Computed values

crystal; space group; functional; result
YPaGe2O8; I-4m2; r2SCAN meta-GGA; bulk elastic modulus 177 GPa
MgCoGe2O6; #14; r2SCAN+U; electron effective mass 0.39 mₑ
CoSn(PO4)2; #11; r2SCAN+U; "electron effective mass mn* (density of states) 0.64 mₑ; conduction band effective density of states Nc at 300 K 1.3e+19 per cm³; splitting between the lowest CB and the next like-spin CB 0.70 eV; hole effective mass 10 mₑ; hole DOS mass mdh 6.7 mₑ; effective density of states in the valence band at 300 K 4.4e+20 per cm³"
SrCoPH; P4/nmm; r2SCAN meta-GGA; "magnetisation μ0M 0.098 T; spin polarization at the Fermi level 35 %"